DFT results

Crystal  Theory  Remark  Segregation energy relative to the same defect in bulk Al3Sc (negative = favourable) [eV]
diffusion of the pair of substitutional Cl and a vacancy on Sc sites along the Σ5 (210)[001] symmetric tilt grain boundary in L12 Al3Sc  RPBE  not checked against measurements  -1.53